DFT results

With scalar-relativistic MP2, we obtain for the F + Zr system (two neutral atoms in free space) (head-on impact, CM-frame energies, lowest electronic state obtained) (remark: not checked against measurements) a distance of closest approach (at 1000 eV) of 0.4495 Å.